First-principles data

HISS run on C dangling bond on a top-layer C_Si antisite back-bonded to three C atoms near the polar-face SiO2/4H-SiC interface (model 4), 0.9 Å into the 4H-SiC from interface 1, the Si face, (0001), of 4H-SiC against SiO2, total charge 0, reaction: C-H + NH3 → C-NH2 + H2 (remark: one path at one site in one model; the bonds that change differ from those named; not checked against measurements) finished: EIS − [E(neutral passivated site) + E(NH3, gas)] = 0.57 eV, TS energy vs. isolated neutral passivated site + NH3(g) = 4.59 eV, energy of the final state with respect to the neutral passivated site alone and a free NH3 molecule = 1.45 eV